orthorhombic Cd4STe3 in Pmm2, Ga-on-Cd substitution (next to 4 Te), 1/16 substitution by rMS-RPBEl (remark: doubtful: it includes the strain energy of another functional's geometry) => substitution energy 0.9 eV
gamma-Y2Si2O7 in P21/c, B substituting for Si, 1 in 8 by DFT-r2SCAN => substitution energy 4.5 eV
Cd4Zn2S3Te3 in P3m1, Ga substituting for Cd (site 2 of 4), 1 in 12 by PET-OMat-S (machine-learned potential) => substitution energy 0.8 eV
orthorhombic Cu2AgPS4 in Pmn2_1, Mo-on-P substitution, 1/4 substitution by DFT-PBEsol => substitution energy 0.1 eV
YPtP in P-6m2, Hf substituting for Y, 1 in 12 by rMS-RPBEl => substitution energy 1.2 eV
rhombohedral Bi3La8Te4Se in R-3m, W-on-Bi substitution, 1/6 substitution by DFT-r2SCAN => substitution energy 4.9 eV
rhombohedral AlPd2Ba in R-3m, Ga-on-Al substitution, 1/8 substitution by DFT-PBEsol => substitution energy 0.1 eV
Sc4ZrRh5 in P4/mmm, Hf substituting for Zr, 1 in 4 by DFT-PBEsol => substitution energy -0.2 eV
cubic FeV3 in Pm-3n, Mn-on-Fe substitution, 1/8 substitution by PET-OMat-S (machine-learned potential) => substitution energy 0.1 eV
Heusler InPd2Gd, Y-on-Gd substitution, 1/8 substitution by PET-OMat-S (machine-learned potential) => substitution energy -0.2 eV
orthorhombic TiSiC2 in Pmc2_1, vanadium-on-Ti substitution, 1/8 substitution by TM => substitution energy 1.1 eV
cubic Sc4C3 in I-43d, Na-on-Sc substitution, 1/16 substitution by DFT-PBEsol (remark: doubtful) => substitution energy 4.2 eV
L12 InNi3, Ca-on-Ni substitution, 1/24 substitution by DFT-PBEsol => substitution energy 0.9 eV
M-type yttrium orthotantalate, K-on-Y substitution, 1/8 substitution by DFT-HSE06 => substitution energy 10.9 eV
monoclinic molybdenum monoboride in C2/c, Au-on-Mo substitution, 1/14 substitution by DFT-r2SCAN => substitution energy 3.8 eV
monoclinic Ag2Au3Ba3 in P2_1/m, In-on-Ag substitution, 1/8 substitution by DFT-PBEsol => substitution energy -0.2 eV